crystal  symmetry  theory  reflectivity at 450 nm [%]  reflectivity at 550 nm [%]  reflectivity at 633 nm [%]  reflectivity at 650 nm [%]
Mg$_{3}$Rh$_{2}$Cu$_{3}$  Pmmm, #47  r²SCAN  54  56  62  63
Cu$_{3}$Zn  Pm$\bar{3}$m, #221  r²SCAN  50  72  87  89
SrRh$_{2}$GeP  I4mm, #107  r²SCAN  42  48  52  52
Sr$_{2}$Rh$_{2}$Sn  C2/c, #15  r²SCAN  49  53  55  55
YRuRhB$_{2}$  I$\bar{4}$m2, #119  r²SCAN  41  42  42  42
VWFe$_{2}$  P4/mmm, #123  r²SCAN  50  49  58  60
CaRh$_{6}$SiP$_{3}$  P$\bar{6}$m2, #187  r²SCAN  52  49  52  52
LuMn$_{2}$Si$_{2}$  I4/mmm, #139  r²SCAN  47  49  51  51
Zr2Rh5Sb  Pbam  r²SCAN  54  55  56  57
Mg$_{4}$In$_{7}$Sn  P$\bar{1}$, #2  r²SCAN  89  88  87  87
Sc4SbPTe2  P2/m  r²SCAN  33  33  36  36
CrFeRh$_{2}$  I$\bar{4}$m2, #119  r²SCAN  64  61  65  65